1. trigonal InBN₂ [P3m1]: r²SCAN calculated direct gap E_g,dir 1.036 eV
2. Ga4N3As [P3m1]: GFN1-xTB (tight binding) volume 15.7 Å3/atom
3. hexagonal manganese arsenide [P6₃/mmc], input structure in space group P63/mmc: DFT-LDA magnetization M 0.99 μB per atom [measured: saturation moment per atom 1.7 μB (NiAs type, 0 K)]
4. trigonal VWS₄ [P-3m1], biaxial ε_∥ = +2%, (0001) plane: PBE+D3(BJ) magnetization M 0.13 μB per atom
5. hexagonal V₃Cu₂S₆Te [P-62m]: GGA-PBEsol volume 15.9 Å3/atom
6. FeCoNi [Amm2], -1.5% biaxial strain in the (001) plane: GGA-PBEsol volume 10.5 Å3/atom
7. tetragonal GeSi₁₁ [P-4m2], biaxial ε_∥ = +3.6%, (001) plane: GFN1-xTB (tight binding) volume 23.0 Å3/atom
8. orthorhombic Al₃InP₂As₂ [Fmm2]: GGA-PBEsol relative energy vs. Pmm2 ordering -5.605 meV per atom
9. tetragonal TiSnCa₂O₆ [P4/mmm]: AM05+U (remark: doubtful) hole eff. mass (directional harmonic avg.) 1.134 m₀
10. Sc3Ga2N5 [C2/m]: GGA-PBEsol ΔH_f -1.28 eV atom⁻¹
11. YScAl2N4 [Pmm2], -2.25% biaxial strain in the (100) plane, other dimensions held: GGA-PBE calculated direct gap E_g,dir 0.932 eV
12. trigonal Zn₂MgO₃ [P3m1]: GGA-PBEsol elastic constant C13 101.0 GPa, elastic constant C33 186.8 GPa, elastic constant C44 40.04 GPa, Poisson's ratio (Voigt–Reuss–Hill average) 0.359, speed of sound (longitudinal, polycrystalline) 6.347 km/s, S-wave velocity of the polycrystalline material 2.976 km/s